formula, system, method, remark, average bond length in cation layer 1 from the surface with the higher vacuum level [angstrom], average bond length in cation layer 2 from the surface with the higher vacuum level [angstrom], average bond length in cation layer 3 from the surface with the higher vacuum level [angstrom], average bond length in cation layer 4 from the surface with the higher vacuum level [angstrom], average bond length in cation layer 5 from the surface with the higher vacuum level [angstrom], average bond length in cation layer 6 from the surface with the higher vacuum level [angstrom]
"t-Hf0.5Zr0.5O2 (100) slab in vacuum (P42/nmc, 8 cation layers)", "orientation referred to a 3.6 Å × 3.6 Å × 5.2 Å cell, cation planes alternately Hf and Zr, peroxide formed by adding 3 O per 37 Å² to each face", r2SCAN+rVV10, not checked against measurements; it may have no barrier to the lower form; only metastable, 2.115, 2.168, 2.161, 2.159, 2.157, 2.178